Relaxed structures from a DFT study of interstitial O near the interface of SiO2 on the polar faces of GaN

They can include metastable forms and reference structures, such as a clean host or a free molecule. Learned potentials proposed many of the starting structures, and made any amorphous part.

A periodic cell (Ga79H6N75O74Si33, charge +2, net moment 2 μB), relaxed in HSE06:
267
Lattice="11.4786 0 0 -0.4415 11.4701 0 0.483 -0.349 25.1699" pbc="T T T"
N 2.339 8.855 0.433
N 8.496 7.204 0.508
N 4.629 11.123 0.598
N 9.42 4.191 0.707
N 6.284 4.89 0.749
N 3.26 5.743 0.712
N 0.157 6.487 0.715
N 5.446 8.021 0.682
N 1.929 0.471 0.847
N 1.049 3.475 0.842
N 10.747 9.572 0.823
N 10.351 1.194 0.902
N 7.232 1.934 0.898
N 7.758 10.363 0.855
N 4.15 2.728 0.961
Ga 8.05 5.438 1.245
Ga 1.919 7.073 1.242
Ga 10.294 7.744 1.227
Ga 4.107 9.359 1.192
Ga 3.757 0.89 1.331
Ga 11.165 4.747 1.341
Ga 7.235 8.556 1.296
Ga 1.068 10.099 1.296
Ga 6.791 0.12 1.365
Ga 9.016 2.435 1.414
Ga 2.802 4.003 1.411
Ga 5.033 6.213 1.351
Ga 0.601 1.711 1.48
Ga 5.915 3.194 1.51
Ga 9.494 10.898 1.479
N 1.938 7.058 3.237
N 10.294 7.787 3.232
N 4.128 9.33 3.207
N 6.787 0.127 3.337
N 3.716 0.898 3.323
N 11.193 4.732 3.312
N 8.101 5.503 3.264
N 5.023 6.266 3.308
N 7.228 8.547 3.264
N 1.062 10.08 3.27
N 0.622 1.687 3.411
N 8.992 2.442 3.38
N 5.906 3.199 3.438
N 2.806 3.986 3.354
N 9.457 10.854 3.412
Ga 1.95 0.385 3.937
Ga 9.428 4.238 3.917
Ga 6.348 5.005 3.939
Ga 3.247 5.778 3.914
Ga 0.164 6.534 3.869
Ga 8.55 7.284 3.887
Ga 5.45 8.067 3.881
Ga 2.388 8.826 3.903
Ga 10.785 9.553 3.916
Ga 7.673 10.326 3.94
Ga 4.58 11.088 3.936
Ga 10.331 1.176 3.998
Ga 7.232 1.901 3.974
Ga 4.114 2.685 3.969
Ga 1.046 3.48 3.972
N 1.934 0.39 5.905
N 7.221 1.914 5.923
N 4.113 2.698 5.933
N 1.05 3.468 5.917
N 9.433 4.24 5.901
N 6.35 5.009 5.937
N 3.263 5.766 5.875
N 0.173 6.531 5.86
N 8.554 7.301 5.884
N 5.466 8.068 5.869
N 2.394 8.835 5.88
N 10.791 9.568 5.882
N 7.675 10.329 5.915
N 4.585 11.098 5.917
N 10.328 1.172 5.961
Ga 8.129 5.523 6.404
Ga 6.794 0.132 6.54
Ga 3.687 0.898 6.528
Ga 0.637 1.68 6.537
Ga 8.977 2.446 6.503
Ga 5.892 3.19 6.484
Ga 2.8 3.999 6.537
Ga 11.215 4.742 6.49
Ga 5.005 6.303 6.495
Ga 1.95 7.049 6.476
Ga 10.331 7.806 6.492
Ga 7.218 8.561 6.529
Ga 4.15 9.321 6.546
Ga 1.06 10.09 6.538
Ga 9.456 10.825 6.51
N 8.943 2.468 8.448
N 11.205 4.728 8.448
N 1.98 7.051 8.418
N 6.804 0.149 8.515
N 3.681 0.91 8.492
N 0.642 1.681 8.509
N 5.894 3.217 8.455
N 2.782 4.018 8.5
O 8.134 5.53 8.473
N 5.035 6.295 8.48
N 10.32 7.803 8.46
N 7.227 8.546 8.517
N 4.175 9.313 8.54
N 1.06 10.097 8.524
N 9.47 10.814 8.473
Ga 6.303 4.987 8.944
Ga 10.309 1.171 8.989
Ga 0.217 6.531 8.979
Ga 7.194 1.949 9.134
Ga 4.096 2.72 9.067
Ga 9.506 4.163 9.1
Ga 2.375 8.808 9.118
Ga 7.71 10.353 9.136
Ga 4.58 11.136 9.095
Ga 1.938 0.399 9.194
Ga 1.043 3.458 9.174
Ga 3.26 5.785 9.163
Ga 8.595 7.391 9.17
Ga 5.491 8.028 9.206
Ga 10.799 9.568 9.175
N 10.25 1.2 10.866
N 6.65 5.097 10.883
N 0.251 6.536 10.852
N 4.018 2.711 10.957
N 9.477 4.196 11.012
N 7.139 1.968 11.098
N 3.241 5.791 11.095
N 8.601 7.346 11.118
N 2.404 8.817 11.073
N 7.774 10.36 11.084
N 4.561 11.16 11.079
N 0.968 3.426 11.215
N 5.497 8.035 11.249
N 10.831 9.519 11.22
N 1.922 0.396 11.257
Ga 4.154 9.367 11.455
Ga 11.212 4.85 11.612
Ga 6.838 0.128 11.674
Ga 3.704 0.984 11.719
Ga 0.446 1.574 11.7
Ga 8.951 2.421 11.657
Ga 8.368 5.558 11.739
Ga 10.431 7.664 11.65
Ga 9.564 10.924 11.663
Ga 2.781 3.995 11.79
N 5.855 4.819 11.833
Ga 1.894 7.035 11.759
Ga 5.661 2.855 11.931
Ga 7.292 8.631 11.882
Ga 1.121 10.043 11.918
Ga 4.696 6.459 12.18
O 10.589 6.041 13.026
O 10.968 0.355 13.157
O 4.765 1.907 13.29
H 2.883 4.011 13.318
H 1.716 6.95 13.28
O 6.651 -0.184 13.407
O 8.953 2.005 13.408
O 8.181 5.301 13.493
O 7.433 8.941 13.66
O 1.478 9.75 13.652
O 4.673 6.659 13.948
Si 9.827 0.937 14.241
Si 9.581 5.572 14.255
Si 7.078 10.354 14.389
O 8.499 11.128 14.699
Si 4.872 2.355 14.894
O 5.965 3.577 14.896
O 10.113 4.237 14.946
Si 2.288 9.524 15.019
O 3.57 10.53 14.965
O 2.847 8.023 15.199
Si 3.783 6.723 15.306
O 9.554 6.813 15.274
O 3.42 2.84 15.376
O 2.81 5.417 15.362
O 10.568 1.68 15.456
O 0.929 3.512 15.721
O 6.109 10.22 15.685
O 5.384 1.136 15.788
Si 10.847 3.2 15.954
Si 2.446 3.978 16
O 7.3 5.808 15.987
Si 4.727 11.008 16.004
Si 6.697 4.291 16.179
O 1.397 9.84 16.304
Si 8.444 6.903 16.447
O 7.829 3.284 16.716
O 4.681 6.805 16.676
O 8.118 8.472 16.694
O 10.391 9.864 16.866
O 5.542 4.439 17.301
O 10.276 3.338 17.468
Si 8.933 9.617 17.526
Si 0.39 9.66 17.53
O 4.225 10.743 17.509
O 2.599 4.065 17.573
O 7.989 10.915 17.704
Si 5.203 5.899 17.942
O 9.046 6.391 17.852
Si 8.753 3.171 18.057
O 0.528 8.201 18.25
O 0.75 10.834 18.593
O 6.559 6.379 18.724
O 8.529 1.775 18.807
Si 4.812 -0.18 19.032
Si 7.928 0.293 19.008
Si 2.676 4.828 18.98
O 4.024 5.734 19.019
O 9.337 9.197 19.04
O 8.298 4.311 19.119
Si 8.094 5.919 19.082
O 6.34 0.308 19.171
O 1.399 5.803 19.165
O 3.888 1.139 19.258
Si 0.961 7.315 19.547
O 2.767 3.618 20.02
O 3.967 10.056 20.018
Si 1.105 -0.164 20.143
O 2.259 8.01 20.206
Si 3.068 2.066 20.322
O 1.604 1.349 20.408
Si 9.357 10.099 20.397
O 8.067 11.061 20.351
O 8.588 6.584 20.453
O 11.199 7.187 20.602
O 10.609 11.098 20.591
Si 2.826 9.34 20.927
O 1.595 10.374 21.066
Si 9.745 7.361 21.277
O 9.388 8.927 21.491
O 3.989 2.179 21.643
O 5.386 0.049 22.331
O 3.246 8.899 22.441
Si 4.863 1.485 22.79
O 9.676 6.748 22.804
O 5.751 8.96 23.404
O 4.965 4.491 23.497
O 11.098 4.592 23.549
O 1.142 7.651 23.532
O 9.81 2.23 23.634
O 6.07 2.252 23.565
O 2.368 5.043 23.562
O 1.154 1.182 23.745
O 8.405 4.43 23.657
O 7 6.556 23.652
O 7.827 -0.253 23.823
O 4.304 6.921 23.808
Si 2.322 8.694 23.77
O 9.947 10.637 23.845
Ga 5.643 10.701 23.756
O 3.734 1.045 23.944
Ga 6.641 4.01 23.945
Ga 0.804 5.896 23.912
Si 8.556 7.033 23.931
O 8.334 8.621 23.869
O 1.7 10.2 23.882
Si 9.831 3.77 24.046
Ga 10.888 0.884 24.083
Si 3.816 5.39 24.079
Si 5.769 7.56 24.076
Si 2.356 0.281 24.253
Si 8.48 10.158 24.252
H 7.685 1.553 25.043
H 1.539 3.069 24.989
H 11.173 9.35 24.978
H 4.72 2.395 25.116

A periodic cell (Ga79H6N75O74Si33, charge +1, net moment 1 μB), relaxed in HSE06:
267
Lattice="11.4786 0 0 -0.4415 11.4701 0 0.483 -0.349 25.1699" pbc="T T T"
N 2.342 8.851 0.429
N 8.5 7.201 0.502
N 4.632 11.119 0.596
N 9.424 4.186 0.699
N 6.288 4.884 0.74
N 3.263 5.738 0.707
N 0.16 6.483 0.713
N 5.45 8.017 0.678
N 1.932 0.468 0.842
N 1.05 3.471 0.838
N 10.75 9.569 0.821
N 10.354 1.19 0.899
N 7.236 1.928 0.893
N 7.76 10.359 0.851
N 4.152 2.723 0.955
Ga 8.054 5.434 1.247
Ga 1.922 7.068 1.246
Ga 10.297 7.74 1.233
Ga 4.111 9.354 1.198
Ga 3.76 0.885 1.338
Ga 11.167 4.742 1.345
Ga 7.239 8.551 1.3
Ga 1.072 10.095 1.299
Ga 6.794 0.115 1.371
Ga 9.018 2.432 1.416
Ga 2.804 3.998 1.412
Ga 5.037 6.208 1.351
Ga 0.603 1.707 1.483
Ga 5.918 3.189 1.508
Ga 9.496 10.894 1.482
N 1.942 7.052 3.234
N 10.298 7.781 3.231
N 4.133 9.322 3.204
N 6.791 0.12 3.334
N 3.72 0.89 3.32
N 2.808 3.98 3.348
N 11.196 4.727 3.309
N 8.106 5.498 3.254
N 5.028 6.26 3.3
N 7.232 8.54 3.262
N 1.066 10.073 3.267
N 0.625 1.681 3.408
N 8.996 2.438 3.375
N 5.909 3.192 3.428
N 9.46 10.849 3.411
Ga 1.953 0.379 3.944
Ga 9.429 4.235 3.925
Ga 6.354 4.999 3.943
Ga 3.253 5.772 3.918
Ga 0.168 6.528 3.876
Ga 8.553 7.276 3.897
Ga 5.455 8.058 3.89
Ga 2.393 8.82 3.91
Ga 10.789 9.547 3.923
Ga 7.677 10.318 3.95
Ga 4.585 11.08 3.943
Ga 10.333 1.172 4.006
Ga 7.236 1.896 3.978
Ga 4.118 2.679 3.971
Ga 1.048 3.475 3.976
N 1.936 0.383 5.903
N 7.226 1.906 5.916
N 4.113 2.689 5.923
N 1.051 3.462 5.915
N 9.435 4.237 5.898
N 6.358 5 5.919
N 3.27 5.76 5.869
N 0.179 6.526 5.858
N 8.559 7.292 5.882
N 5.473 8.055 5.867
N 2.401 8.828 5.879
N 10.796 9.563 5.882
N 7.68 10.321 5.915
N 4.59 11.087 5.914
N 10.33 1.167 5.961
Ga 8.127 5.516 6.434
Ga 6.799 0.127 6.549
Ga 3.692 0.889 6.531
Ga 0.641 1.675 6.547
Ga 8.979 2.444 6.512
Ga 5.895 3.187 6.488
Ga 2.803 3.995 6.541
Ga 11.216 4.737 6.499
Ga 5.017 6.286 6.514
Ga 1.959 7.041 6.485
Ga 10.335 7.799 6.501
Ga 7.223 8.551 6.543
Ga 1.066 10.082 6.548
Ga 9.46 10.82 6.521
Ga 4.161 9.308 6.559
N 5.885 3.195 8.429
N 11.207 4.726 8.449
N 1.991 7.045 8.419
N 6.809 0.141 8.513
N 3.683 0.89 8.484
N 0.646 1.677 8.511
N 8.944 2.469 8.45
N 2.781 4.013 8.492
O 8.152 5.53 8.456
N 5.05 6.267 8.471
N 10.329 7.799 8.459
N 7.236 8.538 8.521
N 4.19 9.293 8.542
N 1.068 10.09 8.527
N 9.476 10.811 8.478
Ga 10.308 1.174 8.997
Ga 6.311 4.946 9.036
Ga 0.227 6.528 8.987
Ga 7.186 1.952 9.14
Ga 4.096 2.707 9.054
Ga 9.501 4.17 9.116
Ga 2.389 8.8 9.128
Ga 7.712 10.348 9.146
Ga 4.586 11.12 9.102
Ga 1.944 0.393 9.203
Ga 1.046 3.459 9.18
Ga 3.281 5.778 9.172
Ga 8.603 7.382 9.186
Ga 5.507 7.988 9.232
Ga 10.806 9.562 9.185
N 6.651 5.147 10.848
N 10.25 1.212 10.872
N 4.003 2.7 10.933
N 0.275 6.542 10.855
N 9.486 4.219 11.023
N 7.13 1.972 11.093
N 3.266 5.796 11.098
N 8.641 7.372 11.124
N 2.417 8.821 11.078
N 7.778 10.374 11.09
N 4.565 11.151 11.079
N 0.97 3.436 11.212
N 10.844 9.528 11.22
N 1.928 0.398 11.261
N 5.516 8.037 11.261
Ga 4.174 9.354 11.472
Ga 11.21 4.864 11.618
Ga 6.834 0.147 11.676
Ga 3.722 0.992 11.716
Ga 0.454 1.586 11.689
Ga 8.937 2.447 11.65
Ga 8.278 5.568 11.688
Ga 10.454 7.662 11.663
Ga 9.57 10.931 11.661
Ga 2.795 4.001 11.772
Ga 1.93 7.029 11.765
Ga 5.655 2.935 11.902
N 5.842 4.826 11.886
Ga 7.31 8.631 11.877
Ga 1.132 10.044 11.916
Ga 4.784 6.406 12.208
O 10.651 6.063 13.052
O 10.961 0.355 13.163
O 4.757 1.909 13.266
H 2.884 4 13.303
H 1.725 6.967 13.283
O 6.645 -0.185 13.408
O 8.947 2.014 13.402
O 8.207 5.346 13.467
O 7.453 8.952 13.659
O 1.463 9.742 13.659
O 4.608 6.785 13.958
Si 9.819 0.948 14.234
Si 9.597 5.597 14.231
Si 7.08 10.359 14.383
O 8.489 11.147 14.715
Si 4.858 2.349 14.863
O 5.946 3.578 14.896
O 10.1 4.257 14.947
Si 2.259 9.528 15.032
O 3.571 10.495 14.961
Si 3.748 6.755 15.319
O 9.552 6.825 15.275
O 2.752 8.018 15.302
O 3.408 2.831 15.37
O 2.82 5.414 15.364
O 10.559 1.695 15.452
O 0.92 3.526 15.725
O 6.112 10.22 15.684
O 5.364 1.13 15.766
Si 10.835 3.217 15.943
Si 2.444 3.977 15.99
O 7.284 5.813 15.982
Si 4.724 11.001 15.988
Si 6.679 4.296 16.169
O 1.373 9.92 16.305
Si 8.434 6.903 16.435
O 7.811 3.29 16.715
O 4.661 6.822 16.689
O 8.104 8.47 16.702
O 10.371 9.875 16.867
O 5.531 4.449 17.299
O 10.263 3.346 17.463
Si 8.915 9.62 17.525
Si 0.373 9.686 17.525
O 4.226 10.749 17.5
O 2.595 4.059 17.568
O 7.967 10.915 17.71
O 9.032 6.389 17.845
Si 5.19 5.907 17.939
Si 8.741 3.177 18.048
O 0.528 8.221 18.235
O 0.72 10.849 18.606
O 6.545 6.383 18.728
O 8.519 1.78 18.802
Si 4.8 -0.172 19.02
Si 7.913 0.3 19.008
Si 2.666 4.828 18.97
O 4.015 5.73 19.024
O 9.329 9.209 19.041
O 8.286 4.313 19.117
O 1.391 5.811 19.149
Si 8.081 5.92 19.074
O 6.326 0.321 19.179
O 3.868 1.143 19.245
Si 0.954 7.325 19.528
O 2.748 3.621 20.019
O 3.951 10.067 20.011
Si 1.089 -0.159 20.157
O 2.251 8.015 20.195
Si 3.059 2.07 20.317
O 1.597 1.351 20.425
O 8.581 6.586 20.445
Si 9.345 10.107 20.399
O 8.055 11.07 20.352
O 11.189 7.198 20.584
O 10.595 11.106 20.612
Si 2.817 9.342 20.922
O 1.582 10.371 21.069
Si 9.737 7.364 21.267
O 9.376 8.929 21.487
O 3.997 2.177 21.629
O 5.384 0.042 22.333
O 3.244 8.893 22.431
Si 4.864 1.482 22.782
O 9.673 6.75 22.793
O 5.75 8.957 23.401
O 4.967 4.488 23.492
O 11.098 4.596 23.541
O 1.146 7.648 23.527
O 6.073 2.25 23.551
O 9.82 2.228 23.623
O 8.408 4.422 23.645
O 2.371 5.042 23.556
O 7.003 6.555 23.647
O 1.155 1.175 23.739
O 7.829 -0.258 23.815
O 4.308 6.918 23.803
Si 2.327 8.69 23.767
O 9.947 10.634 23.839
Ga 5.643 10.699 23.762
O 3.731 1.051 23.933
Ga 6.644 4.006 23.944
Ga 0.807 5.894 23.915
Si 8.559 7.033 23.928
O 8.335 8.619 23.864
O 1.71 10.198 23.876
Si 9.835 3.767 24.041
Ga 10.89 0.88 24.085
Si 3.819 5.387 24.077
Si 5.772 7.558 24.075
Si 2.359 0.279 24.252
Si 8.482 10.156 24.252
H 7.69 1.545 25.038
H 1.54 3.064 24.986
H 11.175 9.344 24.976
H 4.717 2.387 25.11

A periodic cell (Ga79H6N75O74Si33), relaxed in HSE06:
267
Lattice="11.4786 0 0 -0.4415 11.4701 0 0.483 -0.349 25.1699" pbc="T T T"
N 2.328 8.857 0.44
N 8.479 7.213 0.508
N 4.615 11.124 0.614
N 9.404 4.193 0.701
N 6.269 4.889 0.748
N 3.247 5.74 0.718
N 0.144 6.489 0.716
N 5.43 8.019 0.694
N 1.035 3.475 0.845
N 10.733 9.577 0.821
N 1.914 0.47 0.85
N 10.333 1.198 0.904
N 7.216 1.935 0.904
N 7.739 10.366 0.853
N 4.136 2.727 0.969
Ga 10.28 7.747 1.243
Ga 4.096 9.357 1.224
Ga 8.035 5.442 1.264
Ga 1.905 7.071 1.264
Ga 7.217 8.558 1.322
Ga 1.053 10.097 1.313
Ga 6.778 0.125 1.395
Ga 3.742 0.891 1.36
Ga 8.997 2.44 1.433
Ga 2.788 4.001 1.432
Ga 11.149 4.747 1.354
Ga 5.02 6.21 1.375
Ga 0.584 1.711 1.494
Ga 5.902 3.197 1.532
Ga 9.476 10.899 1.491
N 1.924 7.054 3.245
N 10.28 7.788 3.227
N 4.117 9.323 3.223
N 3.703 0.896 3.336
N 11.177 4.73 3.307
N 8.083 5.504 3.256
N 5.009 6.261 3.317
N 7.207 8.547 3.273
N 1.049 10.077 3.273
N 6.773 0.131 3.352
N 0.604 1.682 3.412
N 8.972 2.442 3.384
N 5.891 3.203 3.445
N 2.792 3.982 3.363
N 9.438 10.853 3.412
Ga 9.409 4.243 3.943
Ga 3.236 5.775 3.945
Ga 0.143 6.531 3.888
Ga 8.536 7.281 3.912
Ga 5.436 8.053 3.926
Ga 2.373 8.823 3.927
Ga 10.768 9.552 3.933
Ga 1.933 0.384 3.958
Ga 10.31 1.176 4.019
Ga 7.212 1.911 4.013
Ga 4.106 2.686 4.002
Ga 1.027 3.477 3.985
Ga 6.339 5.007 3.986
Ga 7.657 10.323 3.969
Ga 4.567 11.083 3.963
N 1.918 0.386 5.909
N 1.031 3.456 5.912
N 9.419 4.242 5.887
N 6.336 5.01 5.949
N 3.243 5.759 5.889
N 0.15 6.529 5.858
N 8.543 7.304 5.863
N 5.45 8.04 5.901
N 2.379 8.832 5.888
N 10.778 9.574 5.881
N 7.657 10.328 5.924
N 4.572 11.086 5.926
N 10.307 1.168 5.965
N 7.193 1.926 5.951
N 4.102 2.692 5.95
Ga 3.674 0.887 6.544
Ga 8.963 2.46 6.528
Ga 11.195 4.734 6.509
Ga 8.108 5.526 6.511
Ga 1.924 7.043 6.491
Ga 10.307 7.811 6.517
Ga 9.439 10.822 6.537
Ga 6.78 0.135 6.569
Ga 0.617 1.673 6.558
Ga 5.875 3.221 6.565
Ga 2.775 3.989 6.554
Ga 4.99 6.265 6.583
Ga 7.215 8.546 6.559
Ga 4.142 9.305 6.578
Ga 1.044 10.086 6.563
N 11.262 4.706 8.447
N 8.488 5.615 8.413
N 1.916 7.066 8.416
N 6.786 0.145 8.526
N 3.652 0.86 8.494
N 0.624 1.66 8.518
N 8.937 2.453 8.456
N 5.811 3.182 8.509
N 2.753 3.989 8.498
N 4.894 6.263 8.536
N 10.358 7.873 8.462
N 7.224 8.544 8.525
N 1.059 10.103 8.536
N 9.453 10.809 8.489
N 4.168 9.292 8.553
Ga 10.282 1.164 9.007
Ga 0.166 6.534 8.993
Ga 7.176 1.961 9.149
Ga 4.026 2.655 9.069
Ga 9.538 4.166 9.107
Ga 2.361 8.799 9.132
Ga 4.572 11.112 9.12
Ga 1.921 0.387 9.223
Ga 1.028 3.438 9.191
Ga 3.133 5.787 9.177
Ga 8.636 7.414 9.208
Ga 5.498 7.972 9.219
Ga 10.804 9.581 9.206
Ga 7.687 10.343 9.159
Ga 5.827 4.849 9.442
O 7.468 5.591 9.427
N 10.234 1.183 10.882
N 0.219 6.52 10.859
N 3.976 2.721 10.954
N 9.38 4.197 11.029
N 7.116 1.96 11.093
N 3.197 5.762 11.103
N 2.386 8.799 11.081
N 7.748 10.366 11.107
N 4.544 11.135 11.101
N 0.902 3.422 11.213
N 8.56 7.316 11.178
N 5.498 8.018 11.236
N 10.812 9.497 11.242
N 1.925 0.396 11.275
N 6.071 4.894 11.409
Ga 4.149 9.32 11.452
Ga 11.105 4.845 11.606
Ga 7.97 5.449 11.616
Ga 6.809 0.152 11.689
Ga 3.734 1.01 11.733
Ga 0.432 1.567 11.698
Ga 8.922 2.424 11.651
Ga 10.373 7.602 11.694
Ga 9.547 10.907 11.666
Ga 5.686 3.062 11.825
Ga 2.717 3.984 11.789
Ga 1.881 7.005 11.778
Ga 7.286 8.613 11.886
Ga 1.107 10.03 11.913
Ga 4.858 6.267 12.043
O 10.644 6.033 13.062
O 10.958 0.342 13.174
O 4.816 2.002 13.24
H 2.768 3.951 13.319
H 1.664 6.973 13.292
O 6.645 -0.133 13.435
O 8.941 1.996 13.41
O 8.167 5.316 13.438
O 7.382 8.962 13.674
O 1.465 9.777 13.662
O 4.723 6.467 13.847
Si 9.818 0.936 14.236
Si 9.549 5.575 14.189
Si 7.063 10.38 14.391
O 8.494 11.131 14.728
Si 4.889 2.403 14.838
O 5.987 3.617 14.884
O 10.062 4.252 14.949
O 3.034 8.062 15.028
Si 2.338 9.513 14.972
O 3.545 10.608 14.966
Si 3.858 6.689 15.185
O 9.542 6.82 15.229
O 3.438 2.889 15.35
O 2.785 5.468 15.351
O 10.561 1.691 15.454
O 0.918 3.537 15.681
O 6.1 10.261 15.702
O 5.375 1.19 15.77
Si 10.833 3.223 15.919
Si 2.436 4.012 15.95
O 7.31 5.821 15.999
Si 4.722 11.064 15.985
Si 6.717 4.301 16.164
O 1.47 9.677 16.308
Si 8.463 6.918 16.413
O 4.729 6.789 16.587
O 7.841 3.285 16.708
O 8.144 8.492 16.674
O 10.444 9.854 16.859
O 5.571 4.435 17.303
O 10.292 3.352 17.456
O 2.571 4.084 17.535
Si 0.439 9.61 17.516
Si 8.973 9.626 17.498
O 4.226 10.777 17.495
O 8.056 10.943 17.69
O 9.064 6.422 17.831
Si 5.225 5.917 17.88
Si 8.77 3.19 18.04
O 0.518 8.169 18.279
O 0.827 10.799 18.559
O 6.566 6.405 18.695
O 8.539 1.8 18.809
Si 2.701 4.839 18.937
O 4.026 5.778 18.946
Si 4.848 -0.19 19.022
Si 7.971 0.304 18.992
Si 8.102 5.946 19.049
O 9.352 9.195 19.019
O 8.313 4.338 19.096
O 6.384 0.274 19.16
O 1.42 5.791 19.202
O 3.946 1.137 19.272
Si 0.968 7.299 19.574
O 2.849 3.629 19.976
O 4 10.039 20.006
Si 1.153 -0.158 20.095
O 2.254 8.026 20.224
O 1.625 1.371 20.331
Si 3.1 2.075 20.298
O 8.117 11.078 20.337
O 8.588 6.607 20.43
Si 9.394 10.1 20.369
O 10.659 11.088 20.535
O 11.206 7.159 20.628
Si 2.85 9.351 20.932
O 1.649 10.422 21.055
Si 9.743 7.36 21.277
O 9.423 8.937 21.474
O 3.972 2.177 21.652
O 5.367 0.041 22.349
O 3.25 8.906 22.447
Si 4.846 1.481 22.8
O 9.646 6.752 22.8
O 5.737 8.964 23.423
O 4.953 4.497 23.498
O 11.076 4.611 23.543
O 1.149 7.649 23.523
O 9.816 2.24 23.616
O 6.055 2.253 23.562
O 8.386 4.417 23.643
O 2.358 5.043 23.564
O 1.143 1.174 23.74
O 6.986 6.567 23.66
O 7.808 -0.247 23.817
O 4.29 6.922 23.813
O 8.328 8.636 23.848
Si 2.324 8.694 23.78
Ga 5.622 10.705 23.789
O 9.925 10.651 23.836
O 3.717 1.052 23.95
Ga 0.796 5.898 23.928
Si 8.54 7.051 23.939
O 1.699 10.2 23.876
Si 9.817 3.776 24.047
Ga 6.626 4.009 23.964
Ga 10.875 0.892 24.099
Si 3.804 5.389 24.092
Si 5.753 7.563 24.096
Si 2.343 0.279 24.263
Si 8.462 10.169 24.256
H 7.666 1.55 25.05
H 1.53 3.068 24.994
H 11.159 9.354 24.978
H 4.702 2.391 25.125
